{"formula": "an O vacancy with added 2 H near the interface of HfO2 on Si(001)", "case": "6.5 Å into the amorphous HfO2 from interface 1, the upper (001) face of Si against HfO2", "xc": "HISS", "remark": "one site in one model; one charge is only metastable; the passivant doesn't stay bonded at the defect; an unsure charge correction; its depth differs with its charge; the same calculation in HSE06 missed its lab check", "transition level above valence band of Si (+4/+2) [eV]": -0.32, "transition level above valence band of Si (+3/+2) [eV]": -1.42}
{"formula": "periodic bulk crystal of LaCl3", "sg": "P63/m", "case": "etch reaction LaCl3(s) + 2 Hacnac(g) → LaCl(acnac)2(g) + 2 HCl(g) (acnac = 4-iminopent-2-en-2-olate)", "xc": "HSE06-D3(BJ)//r2SCAN+rVV10", "remark": "only r2SCAN+rVV10 has a lab check's verdict", "overall reaction energy per atom removed [eV]": 3.56}
{"formula": "Pca2₁ HfO2 with 12.5% Y on cation sites, compensated by vacancies on 3.12% of O sites", "case": "(111)-oriented film at 0% epitaxial strain, biaxial, one Hf28Y4O62 special quasirandom structure, uniform switching through the t-phase", "xc": "r2SCAN+rVV10", "remark": "this method missed its lab check; the tetragonal structure is distorted; real films switch at far lower fields", "intrinsic coercive field from the path's steepest slope (forward) [MV/cm]": 15.1, "intrinsic coercive field from the path's steepest slope (backward) [MV/cm]": 8.5}
{"formula": "H-terminated Si(111) (one H per surface Si atom)", "case": "etch step (*Si)2SiI2 + I2(g) → (*Si)SiI3 + *SiI (I2 breaking the Si-Si back bond; once the site has reacted with 1 HI), in-plane cell area of 1.15 nm²", "xc": "HSE06-D3(BJ)//r2SCAN+rVV10", "remark": "not checked against measurements", "adsorption energy before reaction (negative if bound) [eV]": -0.72}
{"formula": "hydroxylated hexagonal La2O3(0001), with 10.0 OH per nm²", "case": "surface O atom (bonded to H and La, and to Ta of the adsorbate; donating an H bond to O; 0.3 Å above the adsorbate-free surface's top heavy atom) beside the adsorbed product of the step O-Ta(NMe2)4* + H2O → O-Ta(NMe2)3(OH)* + HNMe2 (earlier: Ta(NMe2)5 binds at O-H and loses NMe2 as HNMe2), coverage 0.83 per nm²", "xc": "r2SCAN on r2SCAN+rVV10 geometries", "remark": "one of several forms of this termination; the surface is metastable, as it has a lower form; the product may have lower forms", "Bader charge of O (ground state) [e]": -1.33}
{"formula": "m-HfO2", "case": "Rh(i) center, charge +2, spin 1/2, about Ci symmetry, nucleus: Hf with 7 O at 2.02 to 2.29 Å, 4.72 Å from the atom with the most spin, mean of 2 alike", "xc": "PBEsol on HSE06 geometries", "net spin on the atom (in its Voronoi cell) [electrons]": 0.008}
{"formula": "clean Re(0001)", "case": "ordered monolayer of the carboxylic acid C5H10O2 (R-COOH → RCOO* + ½ H2, R = butyl), 5.08 molecules per square nanometre, with 1 in the computational cell", "xc": "optB88-vdW on rev-vdW-DF2 geometries", "remark": "this kind of calculation missed its lab check; such changes were mostly too negative; noisy by about 0.05 eV", "change in work function on coating [eV]": -1.81}
{"formula": "reactant complex of the gas-phase abstraction Ir(Me-amd)(CO)2 + Cl → Ir(CH3NC(CH2)NCH3)(CO)2 + HCl", "case": "doublet; Me-amd: N,N'-dimethylacetamidinate", "xc": "PW6B95-D3(BJ)//ωB97X-D3(BJ)", "remark": "not checked against measurements", "enthalpy at 298 K relative to the separated reactants [kJ/mol]": -177.2}